Simulation summary

Within DFT (LDA), monoclinic TaNb3As4P4 (No. 8) (remark: doubtful: it includes the strain energy of another functional's geometry) is found to have an energy of mixing ΔE_mix (reference states: NbAsP and TaAsP, both in space group Cm) of -4.055 meV per atom.